Simulation summary

When Pd$_2$AlSn in P2$_1$/c, no. 14 is calculated with HSE, the atomic volume is 17.3 Å³ per atom.

When SrRh$_2$SiGe in Fmm2, no. 42 (Fmm2 atomic arrangement) is calculated with HSE, the calculated VBM–CBM gap is 0.00 eV.

When Na2MgGeS4 in I-42m is calculated with HSE, the calculated VBM–CBM gap is 3.79 eV.

We ran HSE on Ga$_4$B$_3$Sb$_7$ in R3, no. 146 and found that its atomic volume is 23.6 Å³ per atom.

When Ti$_4$C$_3$Bi in R$\bar{3}$m, no. 166 is calculated with GGA-PBEsol, the density of states within about 0.2 eV of the Fermi energy is 0.699 states/eV per atom.

We ran HSE on Ag3Pd3InSb in Imm2 (+2.4% biaxial strain in the (010) plane) and found that its calculated VBM–CBM gap is 0.00 eV.

We ran MEAM (force field) on Cu3Au-type TiPt$_3$ (under uniaxial strain of -3% in the [110] direction) and found that its strain energy per atom is 11.41 meV/atom and its applied uniaxial stress (σ > 0 for tension) is -8.365 GPa.

When ordered Mg$_{0.5}$Hg$_{0.5}$Se in Cc, no. 9 is calculated with GGA-PBEsol, the ΔE relative to the Cm configuration is 0.260 meV/atom.

We ran r²SCAN+D4 on K3Na2AuO2Te in P-4m2 (+1% biaxial strain in the (001) plane) and found that its electron effective mass is 1.02 m_0.

When Hf$_3$Sn in Pm$\bar{3}$m, no. 221 is calculated with OFR2, the density of states within about 0.2 eV of the Fermi energy is 0.915 states/eV per atom and the mean magnitude of the group velocity on the Fermi surface is 3.227 10⁵ m/s.

We ran HSEsol on AuAg in Pm-3m and found that its density of states within about 0.2 eV of the Fermi energy is 0.236 states/eV per atom and its mean magnitude of the group velocity on the Fermi surface is 15.68 10⁵ m/s.

When Ta$_2$TiMoSi$_4$ in Pmm2, no. 25 (under uniaxial strain of -1% in the [010] direction) is calculated with HSE, the atomic volume is 15.2 Å³ per atom.

When Rh10SnGe5 in Pm (+1.5% biaxial strain in the (001) plane) is calculated with PET-OMat-S (machine-learned potential), the strain energy per atom is 4.166 meV/atom and the mean in-plane normal stress in the tension-positive convention is 2.968 GPa.

We ran OFR2 on Ga5NPAs3 in P1 (P1 order with 45% unlike pairs) (remark: doubtful: the gap is so narrow that the bands may be crossed or inverted) and found that its calculated VBM–CBM gap is 0.02 eV.

We ran r²SCAN on Mg$_3$Cd$_2$Zn$_3$O$_8$ in Cm, no. 8 and found that its calculated lowest direct bandgap is 1.049 eV.

We ran GGA-PBEsol on HfPtGe in P6$_3$mc, no. 186 and found that its atomic volume is 17.3 Å³ per atom.